{"compound": "SiF3 adsorbed on Ir(211) already carrying 16.4 Si adatoms per square nanometre", "system": "lateral cell area: 1.09 nm²", "method": "optB88-vdW//rev-vdW-DF2", "remark": "the same calculation in rev-vdW-DF2 missed its lab check on clean surfaces; the surface itself rearranges; the layer rearranges into a lower form than its reference; the layer is metastable", "formation energy (gas-phase references: HF, SiH4, H2) [eV]": -4.84, "change in adsorption energy relative to the clean surface (positive = weaker binding) [eV]": 0.57}